{"compound": "the reaction hfac* + O* → CF3C(O)CC(CF3)O* + OH* on Rh(100)", "system": "hfac: hexafluoroacetylacetonate", "method": "rev-vdW-DF2", "remark": "the barrier may be too low, as DFT didn't follow the whole path", "C-H bond length in the transition state (breaking bond) [Å]": 1.58, "dTS(H-O), forming bond [Å]": 1.10, "ν_imag of the transition state (magnitude, slab frozen) [1/cm]": 474, "net Bader charge of the adsorbate at the transition state [e]": -1.63, "ZPE(TS) − ZPE(reactant state) [eV]": -0.13}